Computed values

PBEsol + Boltzmann transport with a constant mean free path run on NiPd₂Te₂ in No. 72, r²SCAN geometry, c < a < b setting (remark: not checked against measurements) finished: transverse orbital magnetoresistance Δρ/ρ (averaged over three axes, with field times mean free path at 100 T nm) = 4.4 %, transverse orbital magnetoresistance Δρ/ρ (averaged over three axes, with field times mean free path at 1000 T nm) = 77 %, longitudinal orbital magnetoresistance Δρ/ρ (averaged over three axes, with field times mean free path at 100 T nm) = 1.8 %, longitudinal orbital magnetoresistance Δρ/ρ (averaged over three axes, with field times mean free path at 1000 T nm) = 28 %
LAK on r2SCAN geometries run on amorphous In2O3, O atom (bonded to 3 In; 2.33 Å from the defect) at interstitial H (charge +1; as a hydroxyl; nearest metals In at 2.7 Å, In at 2.7 Å, In at 2.7 Å, In at 2.8 Å and In at 2.9 Å) (remark: such values missed their lab check; a learned potential made the glass) finished: quadrupole coupling C_Q of ¹⁷O = 4.68 MHz
r2SCAN+rVV10 run on Al/Nb co-substituted Pca2₁ HfO₂ (Al on 3.12% of cation sites, Nb on 3.12% of cation sites), unstressed, disorder represented by a single Hf₃₀AlNbO₆₄ quasirandom cell (remark: not checked against measurements) finished: Hill bulk modulus = 218 GPa, Hill shear modulus = 116 GPa
HISS run on diamond-cubic germanium in No. 227, point defect v_Ge, N↑ − N↓ equivalent to 1 μB at q = -1 and 2 μB at q = -2, higher-lying local minimum at q = -1 (remark: the spin is unsure; such values missed their lab check) finished: vertical emission energy if radiative (electron capture at charge -1) = 0.35 eV, vertical photoionization energy (electron release from charge -2) = 0.59 eV, vertical emission energy if radiative (hole capture at charge -2) = 0.47 eV, vertical photoionization energy (hole release from charge -1) = 0.71 eV
HSE06 on r2SCAN geometries run on amorphous multicomponent oxide with In, Ga and Zn cations in a mole ratio of 2:1:3, In atom (bonded to 5 O; 2.99 Å from the defect) at an O vacancy (charge +2; the missing O was bonded to 2 In and 2 Zn; nearest metals Zn at 2.5 Å, Zn at 2.5 Å, In at 2.5 Å, In at 3.0 Å and Zn at 3.1 Å) (remark: such values missed their lab check, which had only other elements; a learned potential made the glass) finished: quadrupole coupling C_Q of ¹¹⁵In = 333 MHz
transition-state theory on PBE0-D3(BJ) run on the gas-phase reaction AlEt3 + HF → AlEt2F + C2H6 (remark: not checked against measurements; the reactants first form a complex; the barrier from the reactants' complex may be much higher) finished: log10 of the rate per molecule in s⁻¹ under 100 Pa of the co-reactant (200 °C) = 6.3, log10 of the rate per molecule in s⁻¹ under 100 Pa of the co-reactant (300 °C) = 5.7, log10 of the rate per molecule in s⁻¹ under 100 Pa of the co-reactant (400 °C) = 5.3
RPBE//r2SCAN+rVV10 run on β-Si3N4(0001) with 6.0 NH2 and 6.0 NH per nm², reaction N-SiH2Cl* + NH2 → N-SiHCl* + NH3 (hydrogen abstraction by a radical; following N-H* + SiH2Cl2 → N-SiH2Cl* + HCl; the grafted Si is bonded to one NH of the surface), 1.50 nm² cell (remark: not checked against measurements) finished: reaction energy (from the separated reactants to the separated products) = -0.96 eV, reaction energy (from the separated reactants to the adsorbed products, before desorption) = -0.96 eV, desorption energy of the gaseous product = 0.01 eV
PBEsol on HSE06 geometries run on zinc-blende GaP in F-43m, vacancy of P, charge +2, spin 1/2, about C3v symmetry, nucleus: P with 4 Ga at 2.35 to 2.37 Å, 5.77 Å from the atom with the most spin, mean of 6 alike (remark: this charge is never the stable one; the isotropic part lacks core polarization; in a test radical the isotropic part was over 25% off the all-electron value) finished: isotropic ³¹P hyperfine coupling a = 15.1 MHz, axial ³¹P hyperfine coupling b (A∥ = a + 2b) = 1.27 MHz
PBEsol on r2SCAN geometries run on indium nitride in No. 186, Ca substituting for In at an IDB*-type inversion domain boundary on (10-10), charge state -1 (remark: not checked against measurements) finished: segregation energy (on the site nearest the fault plane, negative if bound) = -0.095 eV
r²SCAN run on low-density a-InGaZnO₄ (ρ = 5.53 g/cm³), O atom (bonded to 2 In, 1 Ga and 1 Zn; 3.28 Å from the defect) at an O vacancy (charge 0; the missing O was bonded to 2 In and 2 Ga; nearest metals Ga at 1.7 Å, In at 1.8 Å, In at 2.4 Å, Ga at 2.5 Å and In at 3.3 Å) (remark: such values missed their lab check; a learned potential made the glass) finished: quadrupole coupling C_Q of ¹⁷O = 3.55 MHz, field-gradient asymmetry η = 0.41
LDA run on anatase TiO2 with 1 Mg for Ti and 2 Ta for Ti in 8 formula units, lowest arrangement found, stress-free (remark: the same calculation in r2SCAN+rVV10 missed its lab check; these methods wrongly put other TiO2 phases below rutile) finished: energy relative to the rutile phase = -12.4 meV per formula unit
r2SCAN+rVV10 run on Ru4 cluster adsorbed on monolayer MoSe₂, minimum-energy configuration found, non-reacted with the surface (remark: this method missed its lab check) finished: binding energy per atom against isolated adatoms (positive if bound) = 1.16 eV, energy to detach one atom as an isolated adatom = 2.30 eV, energy per atom relative to the bulk metal = 3.06 eV, binding energy per atom against free atoms (positive if bound) = 3.61 eV
HSE06 on r2SCAN+rVV10 geometries run on wurtzite AlN:Zn (18.8% of cation sites) with compensating N vacancies (6.25% of N sites), unstressed, one Al₃₉Zn₉N₄₅ SQS, uniform polarity inversion across the flat-layer hexagonal state finished: calculated band gap (at the transition state) = 1.5 eV
r2SCAN+rVV10 run on short-circuited W(110)/wurtzite Al₀.₇₅Sc₀.₂₅N(0001)/W(110) capacitor, 8 cation planes thick, ordered alloy with zigzag chains of the rarer cation, bcc W strained to fit the film, abrupt single-domain model, at the interface that the polarization points toward (remark: not checked against measurements; the electrode is strained by up to 6.7%) finished: areal density of contacts from the film's N to the electrode's W = 1.4 per nm², shortest length of contacts from the film's N to the electrode's W = 2.64 Å, mean length of contacts from the film's N to the electrode's W = 2.64 Å, areal density of contacts from the film's Al to the electrode's W = 19.5 per nm², shortest length of contacts from the film's Al to the electrode's W = 2.79 Å, mean length of contacts from the film's Al to the electrode's W = 3.01 Å
RPBE//rev-vdW-DF2 run on SiH₂I₂* on Si-terminated TiSi(210) (cell axes b < c < a) (remark: the same calculation in rev-vdW-DF2 missed its lab check on binding energies; some starts fell apart, so it may be short-lived) finished: harmonic free energy of adsorption at 10 Pa (200 °C) = 0.54 eV, harmonic free energy of adsorption at 10 Pa (300 °C) = 0.80 eV, harmonic free energy of adsorption at 10 Pa (400 °C) = 1.06 eV
a collision-limit estimate on PBE0-D3(BJ) run on gas-phase reaction W(CO)5(N2) → W(CO)5 + N2 (remark: not checked against measurements) finished: log10 of an upper bound on the high-pressure rate constant in s⁻¹ (200 °C) = 6.1, log10 of an upper bound on the high-pressure rate constant in s⁻¹ (300 °C) = 8.1, log10 of an upper bound on the high-pressure rate constant in s⁻¹ (400 °C) = 9.5